Computed values

| Formula | Space group | Theory | Result |
|---|---|---|---|
| Ga6La4O15 | Ima2 | r²SCAN | C44 66.3 GPa; C55 36.7 GPa; C66 38.1 GPa |
| Al9Pt3La2 | C2/c | r²SCAN | C44 68.8 GPa; C55 67.8 GPa; C66 86.0 GPa; C15 1.7 GPa; C25 -2.5 GPa; C35 7.2 GPa |
| Ti2MnZnO6 | R3 | r²SCAN+U | C15 -0.7 GPa |
| Ca5BaTe6 | C2/m | r²SCAN+rVV10 | C46 9.8 GPa |